Calculated properties

- Mn$_6$Al$_2$O [P$\bar{3}$m1]: r2SCAN near-Fermi-level density of states (DOS, window half-width ≈ 0.2 eV) 0.596 states/eV per atom, spin polarisation near the Fermi level -40.56 %, max. atomic spin moment m$_s$ 3.546 Bohr magnetons